formula, system, method, total-energy difference E − E_P31c [meV/atom]
beta-N₄Si₃, started as P63, PET-OMat-S+D3(BJ) (machine-learned potential), 1.03